{"formula": "trimethylsilylated α-cristobalite SiO2(101) (2.4 OSiMe3/nm², 2.4 OH/nm²)", "case": "C atom (in C3H6O2; bonded to 2 O and C, and to C of the surface) of reacted EtCOOH (turned into C4H9O2 (with CH3 from the slab, on Si)), adsorption density 0.61 nm⁻²", "xc": "r²SCAN ΔSCF on r²SCAN+rVV10 geometries", "remark": "its lab check passed, but had no case like this; one of several forms of this termination; other products may be lower", "carbon 1s ionisation energy referred to the adsorbate-free surface's vacuum level after calibration against a single measured line [eV]": 292.60}
{"formula": "clean Si(100)-p(2×2) surface with asymmetric dimers", "case": "C atom (bonded to 2 H, O and C) of intact adsorbed EtOH, adsorption density 0.85 nm⁻²", "xc": "HSE06 ΔSCF on r²SCAN+rVV10 geometries", "remark": "less sure, as electrons probably drifted into a level that the hole pulls down", "carbon 1s ionisation energy referred to the adsorbate-free surface's vacuum level after calibration against a single measured line [eV]": 292.40}
{"formula": "adsorbate-free Ru(0001)", "case": "C atom (bonded to 3 H and Si; one of 6 alike) of intact adsorbed SiMe3(NHSiMe3), adsorption density 0.99 nm⁻²", "xc": "PBEsol ΔSCF on r²SCAN+rVV10 geometries", "remark": "its lab check passed, but had no case like this; at best metastable, as a reacted form is lower; the hole is probably overscreened in this small cell; a charge-transfer final state, so the main line may lie higher", "C 1s BE (vs. E_F, one-point calibration to experiment) [eV]": 284.53}
{"formula": "aminated (001) surface of monoclinic HfO2 with 3.8 bridging NH2 and 3.8 bridging OH groups per nm²", "case": "C atom (bonded to 2 O and C, and to N of the surface) of intact adsorbed acetic acid, adsorption density 0.95 nm⁻²", "xc": "PBEsol ΔSCF on r²SCAN+rVV10 geometries", "remark": "its lab check passed, but had no case like this; the surface is metastable, as it has a lower form; at best metastable, as a reacted form is lower; a bond of the surface opens", "carbon 1s ionisation energy referred to the adsorbate-free surface's vacuum level after calibration against a single measured line [eV]": 293.52}
{"formula": "bare Mo(110)", "case": "C atom (bonded to 2 H, N and C; one of 2 alike) of intact adsorbed SiMe3(NEt2), coverage 0.89 per nm²", "xc": "r²SCAN ΔSCF on r²SCAN+rVV10 geometries", "remark": "its lab check passed, but had no case like this", "C 1s BE (vs. E_F, one-point calibration to experiment) [eV]": 286.05}
{"formula": "gaseous methyltrioxorhenium (ReO3Me)", "case": "C atom (bonded to 3 H and Re), isolated molecule", "xc": "HSE06 ΔSCF on r²SCAN+rVV10 geometries", "remark": "its lab check passed, but lacked some of these elements", "E_B(C 1s) (E_vac = 0, calibrated to one experimental line) [eV]": 291.63, "XPS chemical shift of C 1s vs. C bonded to 4 H in CH4(g) [eV]": 0.79}
{"formula": "bare β-Si3N4(0001)", "case": "C atom (bonded to 3 H and Al) of intact adsorbed AlMe3, coverage 0.67 per nm²", "xc": "HSE06 ΔSCF on r²SCAN+rVV10 geometries", "remark": "its lab check passed, but had no case like this; the surface is metastable, as it has a lower form; at best metastable, as a reacted form is lower", "carbon 1s ionisation energy referred to the adsorbate-free surface's vacuum level after calibration against a single measured line [eV]": 290.40}
{"formula": "bare CoSi2(111), ending in a Si-Co-Si trilayer", "case": "C atom (in CF; bonded to F, and to 2 Si and 2 Co of the surface) of reacted CF2 (split into CF (on Co and Si) and F (on Si)), coverage 0.91 per nm²", "xc": "RPBE ΔSCF on r²SCAN+rVV10 geometries", "remark": "its lab check passed, but had no case like this; other products may be lower", "C 1s BE (vs. E_F, one-point calibration to experiment) [eV]": 284.69}
{"formula": "Si0.5Ge0.5(100)-(2×1), with one H on each dimer atom", "case": "C atom (in C6H18N3Sn; bonded to 3 H and N; one of 6 alike) of reacted Sn(NMe2)4 (split into C6H18N3Sn (on Ge) and C2H6N (on Si)), coverage 0.82 per nm²", "xc": "HSE06 ΔSCF on r²SCAN+rVV10 geometries", "remark": "its lab check passed, but had no case like this; one random arrangement of the alloy; other products may be lower", "carbon 1s ionisation energy referred to the adsorbate-free surface's vacuum level after calibration against a single measured line [eV]": 289.82}
{"formula": "amorphous HfO2 between Ti3AlC(001) electrodes", "case": "mean line of the regular C atoms inside the electrode in a stack", "xc": "LAK ΔSCF on r²SCAN geometries", "remark": "one small model of the interface", "C 1s BE (vs. E_F, calibrated to one measured line) [eV]": 282.11}
{"formula": "gaseous bis(acetylacetonato)nickel (Ni(acac)2)", "case": "C atom (bonded to 3 H and C; one of 4 alike), free molecule", "xc": "HSE06 ΔSCF on r²SCAN+rVV10 geometries", "remark": "its lab check passed, but lacked some of these elements", "E_B(C 1s) (E_vac = 0, calibrated to one experimental line) [eV]": 290.60, "XPS chemical shift of C 1s vs. C bonded to 4 H in CH4(g) [eV]": -0.24}
{"formula": "adsorbate-free W(110)", "case": "C atom (in C3H9Si; bonded to 3 H and Si) of reacted SiHMe3 (split into C3H9Si (on W) and H (on W)), adsorption density 0.88 nm⁻²", "xc": "r²SCAN ΔSCF on r²SCAN+rVV10 geometries", "remark": "its lab check passed, but had no case like this; other products may be lower", "C 1s BE (vs. E_F, one-point calibration to experiment) [eV]": 283.77}
{"formula": "TiSi2(001) (Strukturbericht C54, clean surface)", "case": "C atom (bonded to 3 H and N; one of 6 alike) of intact adsorbed HfCp(NMe2)3, adsorption density 0.64 nm⁻²", "xc": "r²SCAN ΔSCF on r²SCAN+rVV10 geometries", "remark": "its lab check passed, but had no case like this; the thin slab distorts; the surface is metastable, as it has a lower form; partly dissociated, with a bond stretched by over 18%; the hole is probably overscreened in this small cell; a charge-transfer final state, so the main line may lie higher", "C 1s BE (vs. E_F, one-point calibration to experiment) [eV]": 286.02}
{"formula": "bare TiN(100) surface", "case": "C atom (bonded to 2 H, O and C) of intact adsorbed EtOH, adsorption density 0.86 nm⁻²", "xc": "RPBE ΔSCF on r²SCAN+rVV10 geometries", "remark": "its lab check passed, but had no case like this; the hole is probably overscreened in this small cell", "C 1s BE (vs. E_F, one-point calibration to experiment) [eV]": 287.77}
{"formula": "bare Ir(111)", "case": "C atom (bonded to H and 2 C, and to 2 Ir of the surface; C-C 1.47 to 1.51 Å, C-surface Ir 2.21 to 2.54 Å) of intact adsorbed CoCp2, coverage 0.98 per nm²", "xc": "PBEsol ΔSCF on r²SCAN+rVV10 geometries", "remark": "its lab check passed, but had no case like this; partly dissociated, with a bond stretched by over 18%", "C 1s BE (vs. E_F, one-point calibration to experiment) [eV]": 284.40}
{"formula": "bare RuAl(110) surface", "case": "C atom (bonded to 3 H and Zn; one of 2 alike) of intact adsorbed ZnMe2, adsorption density 1.00 nm⁻²", "xc": "RPBE ΔSCF on r²SCAN+rVV10 geometries", "remark": "its lab check passed, but had no case like this; at best metastable, as a reacted form is lower", "C 1s BE (vs. E_F, one-point calibration to experiment) [eV]": 283.32}